DFT results

According to r2SCAN, a vacant Hf site in ferroelectric orthorhombic HfO2 (net magnetization 0 μB (q = 0), 1 μB (q = -1)) (remark: the same atoms are lower as another defect; a lower electronic state was found; such values missed their lab check) has a lattice relaxation energy in charge state 0, starting from the relaxed structure of charge state -1 of 1.37 eV and a lattice relaxation energy in charge state -1, starting from the relaxed structure of charge state 0 of 3.83 eV.